amorphous SiO2/HfO2 interface modified by a layer of gallium oxide / r²SCAN (remark: a learned potential made the glass) / threshold shift 0.137 V / added thickness 2.05 Å / energy per cation from its crystalline oxide 0.316 eV
amorphous SiO2/HfO2 stack with an oxide layer whose cations are 50% boron and 50% molybdenum / r²SCAN (remark: a learned potential made the glass) / threshold shift -0.224 V / added thickness 3.35 Å / energy per cation from its crystalline oxide -0.076 eV
amorphous SiO2/HfO2 stack with an oxide layer whose cations are 75% tungsten and 25% strontium / r²SCAN (remark: a learned potential made the glass) / threshold shift -0.501 V / added thickness 3.91 Å / energy per cation from its crystalline oxide -0.457 eV
amorphous SiO2/HfO2 with an oxide layer of 50% Al and 50% Pr / r²SCAN (remark: a learned potential made the glass) / threshold shift -0.302 V / added thickness 2.37 Å / energy per cation from its crystalline oxide -0.098 eV
amorphous SiO2/HfO2 interface modified by a layer of radium oxide / r²SCAN (remark: a learned potential made the glass) / threshold shift -1.06 V / added thickness 3.66 Å / energy per cation from its crystalline oxide -1.32 eV
amorphous SiO2/HfO2 with an oxide layer of 50% Al and 50% Sn / r²SCAN (remark: a learned potential made the glass) / threshold shift 0.034 V / added thickness 2.37 Å / energy per cation from its crystalline oxide 0.635 eV
amorphous SiO2/HfO2 stack with an oxide layer whose cations are 75% beryllium and 25% thallium / r²SCAN (remark: a learned potential made the glass) / threshold shift -0.279 V / added thickness 1.49 Å / energy per cation from its crystalline oxide 0.099 eV
amorphous SiO2/HfO2 stack with an oxide layer whose cations are 50% aluminum and 50% niobium / r²SCAN (remark: a learned potential made the glass) / threshold shift 0.032 V / added thickness 2.68 Å / energy per cation from its crystalline oxide 0.207 eV